Computed values

| Compound | Symmetry | System | Method | Remark | Result |
|---|---|---|---|---|---|
| Sc5SiSe4 | - | (100) film, about 9 Å thick ({310} on the underlying cubic axes), with Te for the outermost Se | DFT (PBEsol) | - | mean density of states in a window of roughly ±0.2 eV centred on EF 0.488 states/eV per atom |
| BaZn | - | (110) slab, approx. thickness 11 Å, Ca instead of the outermost Ba | optB88-vdW | - | mean density of states in a window of roughly ±0.2 eV centred on EF 0.679 states/eV per atom |
| rhombohedral CaAu₂Al | R-3m, #166 | - | DFT (PBEsol) | - | mean density of states in a window of roughly ±0.2 eV centred on EF 0.446 states/eV per atom; average Fermi velocity 8.025 10⁵ m/s; VRH shear modulus G 28.57 GPa; Young's modulus (Voigt–Reuss–Hill average) 74.16 GPa; elastic stiffness coefficient c11 146.2 GPa; elastic stiffness coefficient c12 65.74 GPa |
| W3RuIr2 | P4/mmm | (101) surface, 10.7 Å film | optB86b-vdW | - | mean density of states in a window of roughly ±0.2 eV centred on EF 0.881 states/eV per atom |
| Co3Pd | - | (0001) film, about 8 Å thick | r2SCAN meta-GGA | - | mean density of states in a window of roughly ±0.2 eV centred on EF 0.615 states/eV per atom; near-EF spin polarization -61.89 %; largest atomic spin magnetic moment 2.053 Bohr magnetons |
| tetragonal MgAgCu₂ | I4/mmm, #139 | (100) slab, thickness t = 7.7 Å | r2SCAN meta-GGA | doubtful | mean density of states in a window of roughly ±0.2 eV centred on EF 0.295 states/eV per atom |
| tetragonal MgYSc₄ | P4/mmm, #123 | (101) slab, thickness t = 9.6 Å | HSE06 hybrid DFT | - | mean density of states in a window of roughly ±0.2 eV centred on EF 1.011 states/eV per atom |
| rhombohedral FeCo₃ | R-3m, #166 | (11-20) slab, thickness t = 3.7 Å | DFT (PBEsol) | - | mean density of states in a window of roughly ±0.2 eV centred on EF 1.237 states/eV per atom; largest atomic spin magnetic moment 2.918 Bohr magnetons |
| tetragonal YNbAsO | P4/nmm, #129 | - | HSE06 hybrid DFT | - | mean density of states in a window of roughly ±0.2 eV centred on EF 0.430 states/eV per atom |
| monoclinic Hf₂TaSe₄Te₂ | C2/m, #12 | two-dimensional (2D) nanosheet, 1L | r2SCAN+D3(BJ) | - | mean density of states in a window of roughly ±0.2 eV centred on EF 0.358 states/eV per atom |
| Ti2PdCu2Zn2 | R-3m | (10-11) surface, 7.2 Å film | DFT (PBEsol) | - | mean density of states in a window of roughly ±0.2 eV centred on EF 0.702 states/eV per atom; largest atomic spin magnetic moment 0.000 Bohr magnetons |
| FeCo3Ni4 | R3m | - | DFT (PBEsol) | - | mean density of states in a window of roughly ±0.2 eV centred on EF 1.181 states/eV per atom; near-EF spin polarization -67.81 %; VRH shear modulus G 96.17 GPa; Young's modulus (Voigt–Reuss–Hill average) 252.6 GPa; elastic stiffness coefficient c11 394.6 GPa; elastic stiffness coefficient c12 168.2 GPa |